Simulation summary

| Compound | Symmetry | Theory | Mean distance from the Au site to its 12 nearest neighbours [Å] |
|---|---|---|---|
| monoclinic AuPdIn | C2/m | DFT (r2SCAN) | 2.929 |
| monoclinic Au2Al | P2_1/m | DFT (PBEsol) | 2.935 |